a shorted capacitor of tetragonal (P4mm) PbTiO3 (001) between Al(001) electrodes, 17 cation planes thick, ending in TiO2, fcc Al strained to fit the film, abrupt single-domain model / r²SCAN+rVV10 (remark: not checked against measurements; sensitive to the k-mesh; carriers spilled into the film in r2SCAN+rVV10, so barriers and fields reflect a pinned band edge, not the interface) / electric displacement field in the film's middle 84.7 μC/cm²
[Si(C₆H₅O₃)(OH)₃] in aqueous solution, tetrahedral, singlet, ligand bound by 1 phenolic O; ligand, in any protonation state: maltolate / ωB97M-V/SMD//B3LYP-D4 with 12 explicit outer waters / total intrinsic atomic orbital charge on the outer waters 0.04 e
ScBr(ads) → Sc(ads) + Br(ads) on mixed Al/Sc-terminated Al₃Sc(111) / rev-vdW-DF2 / Sc-Br distance in the transition state (breaking bond) 4.33 Å / magnitude of the transition state's imaginary frequency (rigid slab) 35 cm-1 / net Bader charge on the adsorbate in the transition state 0.28 e / zero-point correction to the forward barrier -0.01 eV
bare monoclinic HfO2(001), etch step NF3(g) → F (on 2 Hf) + NF2 (on 1 Hf) (NF3 breaking its N-F bond), 1.06 nm² cell / r²SCAN+rVV10 (remark: not checked against measurements; the surface is metastable, as it has a lower form) / adsorption energy before reaction (negative if bound) -0.51 eV / reaction energy (from the separated reactants to the product) -1.45 eV
YRh3C (space group Pm-3m), r2SCAN structure / LAK + Boltzmann transport with a constant mean free path (remark: not checked against measurements) / transverse orbital magnetoresistance Δρ/ρ (averaged over three axes, with field times mean free path at 100 T nm) 0.88 % / transverse orbital magnetoresistance Δρ/ρ (averaged over three axes, with field times mean free path at 1000 T nm) 51 % / longitudinal orbital magnetoresistance Δρ/ρ (averaged over three axes, with field times mean free path at 100 T nm) 0.092 % / longitudinal orbital magnetoresistance Δρ/ρ (averaged over three axes, with field times mean free path at 1000 T nm) 1.2 %
initially bare a-InGaZnO₄ after replacement of 3.4 O/nm² with F (2 F per O replaced), removal of one surface atom as InF3(g), 1.16 nm² cell / RPBE//r²SCAN+rVV10 (remark: not checked against measurements; a rebuilt layer, which a real surface needn't reach; an upper bound; one patch of a glass that a learned potential made) / removal energy (at the easiest site found, with any ligands taken from the surface) 4.63 eV
the gas-phase dissociation TiH2Cl2 → TiHCl2 + H / PBE0-D3(BJ)//ωB97X-D3(BJ) (remark: not checked against measurements) / bond dissociation energy at 0 K 2.09 eV
SiH₃OC(CH₃)(CHC(CH₃)(O))(ads) on Ru(101̄1) / optB88-vdW//rev-vdW-DF2 (remark: the same calculation in rev-vdW-DF2 missed its lab check on binding energies; a lower, chelated state may have been missed; some starts fell apart, so it may be short-lived) / harmonic free energy of adsorption at 10 Pa (200 °C) 0.12 eV / harmonic free energy of adsorption at 10 Pa (300 °C) 0.39 eV / harmonic free energy of adsorption at 10 Pa (400 °C) 0.66 eV
reaction Ni(iPr-dad)2(g) + SiHCl3(g) + H2(g) → NiSi(s) + 2 CH3C(CH2)NH2(g) + 2 CH2CNH(g) + 3 C2H4(g) + 3 HCl(g), iPr-dad: 1,4-diisopropyl-1,4-diazabutadiene / rev-vdW-DF2 (remark: this method missed its lab check, putting depositions too far uphill) / electronic reaction energy 7.61 eV / reaction free energy with each gas at 1 bar (200 °C) 1.19 eV / reaction free energy with each gas at 1 bar (300 °C) -0.02 eV / reaction free energy with each gas at 1 bar (400 °C) -1.23 eV
baddeleyite (ZrO₂), N in an interstitial position, charge +2, spin 1/2, about C1 symmetry / PBEsol on HSE06 geometries / net spin on all the N atoms 0.60 electrons / net spin on all the O atoms 0.37 electrons / net spin on all the Zr atoms 0.04 electrons
quartz (SiO₂) (space group P3₂21), Si vacancy complexed with Li in an interstitial position, charge -2, spin 1/2, about C1 symmetry / PBEsol on HSE06 geometries (remark: HSE06, which gave the structure, may spread the hole too far) / net spin on all the Li atoms 0.00 electrons / net spin on all the O atoms 0.98 electrons / net spin on all the Si atoms 0.02 electrons
(001) face of silicon (2×1 structure, rest of the surface covered with H), band of the rock of SiH2 bonded to Cl and Sn (one mode per cell) at the reacting site after the step SiH2Cl2(g) → SiH2Cl* + Cl* (at the two atoms of one dimer (bare Si and bare Sn)), 2.4 nm² cell / PBEsol (remark: not checked against measurements; the product may have lower forms) / infrared intensity (per cell, field normal to the surface) 0.1 km/mol
a free-standing (100) film of 16 cation layers cut from tetragonal (P42/nmc) Hf0.5Zr0.5O2, indexed on a 3.6 × 3.6 × 5.2 Å cell, Hf and Zr in alternate planes, bare / r²SCAN+rVV10 (remark: not checked against measurements) / spacing between cation layers 7 and 8 (counted from the surface, mean of both faces) 1.705 Å / spacing between cation layers 8 and 9 (counted from the surface, mean of both faces) 1.869 Å
PH3 adsorbed on Si-terminated MnP-type RhSi(011) (axes b < a < c) / optB88-vdW//rev-vdW-DF2 (remark: the same calculation in rev-vdW-DF2 missed its lab check) / adsorption energy (negative if bound) -1.08 eV
adsorbate-free Ir(111), O atom (in O2; bonded to O, and to 2 Ir of the surface) of reacted O3 (split into O2 (on Ir) and O (on Ir)), coverage 0.98 per nm² / r²SCAN on r²SCAN+rVV10 geometries (remark: other products may be lower) / Bader charge of O (ground state) -0.42 e / Bader charge of O (with the core hole, counting its charge) -0.35 e / adsorbate's gain of Bader electrons with the core hole (which overstates the charge transfer) 0.86
pair of neutral Y and Cs atoms in vacuum, lowest electronic state found, the interaction energy over the bare nuclei's repulsion / scalar-relativistic r²SCAN (remark: not checked against measurements) / screening function (0.8 Å apart) 0.0164 / screening function (0.9 Å apart) 0.0119 / screening function (1 Å apart) 0.00896 / screening function (1.1 Å apart) 0.00683 / screening function (1.2 Å apart) 0.00522 / screening function (1.3 Å apart) 0.00401
gas-phase ion-pair formation e⁻ + WO2Me → WO2⁻ + CH3⁺ + e⁻ / ωB97M-V//ωB97X-D3(BJ) (remark: not checked against measurements) / thermochemical threshold energy at 0 K 10.97 eV
gas-phase reaction InMe2(NEt2) → InMe2(NHEt) + C2H4 / r²SCAN-D4//PBE0-D3(BJ) (remark: not checked against measurements) / activation enthalpy at 298 K (one step) 242.7 kJ/mol
bare α-Al2O3(0001), C atom (in C3H5O2; bonded to 3 H and C) of reacted EtCOOH (split into C3H5O2 (on Al) and H (on O)), coverage 0.73 per nm² / r²SCAN ΔSCF on r²SCAN+rVV10 geometries (remark: not checked against measurements; other products may be lower) / core-level C 1s binding-energy shift (relative to C bonded to 3 H and C in gaseous EtCOOH) -0.60 eV / initial-state part of the C 1s shift (relative to C bonded to 3 H and C in gaseous EtCOOH) 0.04 eV / final-state (screening) part of the C 1s shift (relative to C bonded to 3 H and C in gaseous EtCOOH) -0.64 eV
reaction SiH₄* + Br* → SiH₃* + HBr* on Mo(110) precovered with 6.2 Br per nm², 1.12 nm² cell / optB88-vdW//rev-vdW-DF2 (remark: not checked against measurements; an adsorbed state may be short-lived; it may split as it lands) / reaction energy (each species adsorbed separately) 1.38 eV
In-Zn-O in the amorphous phase (In:Zn at. ratio 1:2), hydroxyl's O at interstitial H (charge -1; with two electrons trapped on metals) / r²SCAN ΔSCF (remark: a learned potential made the glass; without the cell's charged background, about 0.2 eV higher per unit of positive charge; most sites may ionize in a larger cell; some sites include a lasting rearrangement of the glass; most sites are probably less stable than at charge +1) / core-level O 1s binding-energy shift (relative to its element's mean in the defect-free film, mean over 8 sites) 1.16 eV / core-level O 1s binding-energy shift (relative to its element's mean in the defect-free film, lowest of 8 sites) 0.57 eV / core-level O 1s binding-energy shift (relative to its element's mean in the defect-free film, highest of 8 sites) 2.10 eV
amorphous mixed oxide of indium, gallium and zinc in the atomic proportions 5:1:3, O atom (bonded to 1 In and 2 Ga; 2.40 Å from the defect) at interstitial H (charge -1; as a hydroxyl; nearest metals Zn at 2.3 Å, Zn at 2.6 Å, Zn at 2.6 Å, In at 2.7 Å and Ga at 3.0 Å) / r2SCAN (remark: such values missed their lab check; a learned potential made the glass; it may ionize in a larger cell; metals trap two of the electrons, and in HSE06 such forms are almost never as stable as charge +1) / quadrupole coupling C_Q of ¹⁷O 5.20 MHz / field-gradient asymmetry η 0.69
wurtzite AlN alloyed with B and Lu at 16.7% and 16.7% of the cation sites, respectively, stress-free, one quasi-random Al32B8Lu8N48 cell / r2SCAN (remark: the same calculation in r2SCAN+rVV10 missed its lab check) / optical permittivity perpendicular to c 4.84 / optical permittivity along c 4.96
clean AlN(101̄0) slab, O atom (bonded to C, and to Al of the surface) of intact adsorbed HCOOH, coverage 1.08 per nm² / HSE06 ΔSCF on r²SCAN+rVV10 geometries (remark: not checked against measurements; at best metastable, as a reacted form is lower) / core-level O 1s binding-energy shift (relative to O bonded to C in gaseous HCOOH) -3.51 eV
ZrO₂ (polar orthorhombic Pca2₁) doped with Sr on 6.25% of the cation sublattice and charge-balanced by vacancies on 3.12% of O sites, stress-free, one quasi-random Zr30Sr2O62 cell, uniform polarization reversal through the tetragonal structure / HSE06 on r²SCAN+rVV10 geometries (remark: not checked against measurements; the tetragonal structure is distorted; the reversed state isn't stable) / barrier to reach the tetragonal phase 22.7 meV per formula unit
4H-SiC (space group P6₃mc), Cu-on-Si substitution, on the hexagonal site of Si, net spin 2 μB at charge -1 and 1 μB at charge -2 / DD-r²SCAN + one-dimensional multiphonon theory with HSE06 coupling (remark: from an extrapolated curve; other routes probably dominate; such values missed their lab check badly, and real capture can be far faster) / direct multiphonon capture cross-section at 300 K (electron capture at charge -1) 8.5e-24 cm²
ZrO₂ (polar orthorhombic Pca2₁) doped with Ca on 3.12% of the cation sublattice and charge-balanced by vacancies on 1.56% of O sites, (001) film at -1% biaxial strain, one quasi-random Zr31CaO63 cell, uniform polarization reversal with oxygen crossing the cation planes, through Pbcm / r2SCAN (remark: not checked against measurements) / switching barrier 141.5 meV per formula unit / energy of the reversed state relative to the start, with the dopants left in place -0.1 meV per formula unit / spontaneous polarization (half the charge switched along c) 65.5 μC/cm²
F-43m SiGe with [P_Si] = 1.5×10²¹ cm⁻³ (6.25% of Si sites), ordered alloy, periodic array of neutral dopants, at the undoped r2SCAN lattice, no spin-orbit coupling / r2SCAN (remark: not checked against measurements) / number of free electrons per dopant 1
gas-phase reaction ZnMe(OiPr) → ZnMe(OH) + propene / transition-state theory on PBE0-D3(BJ) (remark: not checked against measurements) / log10 of the high-pressure rate constant in s⁻¹ (200 °C) -13.7 / log10 of the high-pressure rate constant in s⁻¹ (300 °C) -8.8 / log10 of the high-pressure rate constant in s⁻¹ (400 °C) -5.4
SH-for-Te substitution in a suspended 2H-MoTe₂ monolayer / dielectric-dependent range-separated hybrid r²SCAN (remark: such values missed their lab check) / transition level above valence band (+1/0) 1.07 eV / transition level below conduction band (+1/0) 0.83 eV / transition level relative to the vacuum level (+1/0) -4.33 eV / transition level above valence band (0/-1) 1.62 eV / transition level below conduction band (0/-1) 0.28 eV / transition level relative to the vacuum level (0/-1) -3.78 eV
gas-phase reaction AlMe2(nBu) → AlMe2 + nBu / ωB97M-V//PBE0-D3(BJ) (remark: not checked against measurements) / bond dissociation enthalpy at 298 K 340.2 kJ/mol / Gibbs energy of reaction at 298 K and 1 bar 282 kJ/mol / Gibbs energy of reaction at 500 K and 1 bar 242 kJ/mol / Gibbs energy of reaction at 700 K and 1 bar 203 kJ/mol
t-Hf₀.₅Zr₀.₅O₂ (space group P42/nmc) co-doped with 6.25% Y and 3.12% Ce on cation sites plus 1.56% compensating V_O per O site, stress-free, one quasi-random Zr15Hf14Y2CeO63 cell / PBEsol / shortest edge of the pseudocubic cell 5.088 Å / middle edge of the pseudocubic cell 5.104 Å / longest edge of the pseudocubic cell 5.154 Å